Simulation summary

Crystal, Case, Theory, Remark, Vibrational frequency of O in the fixed host (lowest of three modes) [cm⁻¹], Vibrational frequency of O in the fixed host (middle of three modes) [cm⁻¹], Vibrational frequency of O in the fixed host (highest of three modes) [cm⁻¹]
O* on Al-terminated Al3Ta(110), "most favorable site, 1.4 O atoms nm⁻²", rev-vdW-DF2, -, 254, 436, 599
subsurface interstitial O under the Si-terminated Mo3Si(110) surface, "the most weakly bound atom of an adsorbed layer of 4.4 O atoms/nm² (3 per cell), with the others left on the surface, most stable site up to 2.15 Å deep", rev-vdW-DF2, a host atom moved far off its site, 219, 315, 585